{"formula": "C15 Al2Y", "expt.": "a = 7.843 Å (Cu2Mg type), density = 3.933 g/cm³ (X-ray density)", "xc": "DFT (PBEsol)", "lattice parameter a [Å]": 7.807, "mass density [g/cc]": 3.988, "average nearest-neighbour interatomic distance [Å]": 2.919}
{"formula": "omega-phase Ti", "case": "under 6 GPa pressure", "expt.": "Ti (P63/mmc) at ambient pressure: density = 4540 kg/m³ (at STP); Ti (ω, hP2, P6/mmm) at ambient pressure: a = 4.625, c = 2.813 Å (metastable, decompressed)", "xc": "DFT (PBEsol)", "lattice parameter a [Å]": 4.434, "cell length c [Å]": 2.757, "mass density [g/cc]": 5.080, "average nearest-neighbour interatomic distance [Å]": 2.626, "minimum first-shell distance around Ti [Å]": 2.560, "maximum first-shell Ti–neighbour separation r_max [Å]": 2.907}